Calculated properties

| formula | symmetry | theory | conduction-band effective mass [mₑ] |
|---|---|---|---|
| rhombohedral Cl6 Cs4 Pb1 | R-3c, no. 167 | r2SCAN+rVV10 | 1.10 |
| triclinic O8 P2 Sr1 V1 | P-1, no. 2 | r2SCAN+U | 45.00 |
| monoclinic Br5 Na1 Np1 | C2/c, no. 15 | r2SCAN+rVV10 | 16.00 |
| monoclinic Br2 Hg1 V1 | P2/c, no. 13 | r2SCAN+U+rVV10 | 0.38 |
| KTl3V2Cl9 | C2/m | r2SCAN+U+rVV10 | 21.00 |
| trigonal Bi1 Ir1 O6 Y1 | P-31c, no. 163 | r2SCAN meta-GGA | 2.30 |
| monoclinic C7H7LiO4 | P21/c, no. 14 | r2SCAN+rVV10 | 4.00 |
| hexagonal As1 Ca1 Cu1 | P63/mmc, no. 194 | r2SCAN meta-GGA | 0.77 |
| tetragonal Ba1 N2 O1 U1 | P4/mmm, no. 123 | r2SCAN meta-GGA | 14.00 |
| rhombohedral Bi1 O6 Y3 | R-3, no. 148 | r2SCAN meta-GGA | 4.60 |
| Se2S | C2 | r2SCAN+rVV10 | 0.38 |
| tetragonal Ag1 Al1 Hg2 Se4 | I-42m, no. 121 | r2SCAN+rVV10 | 0.07 |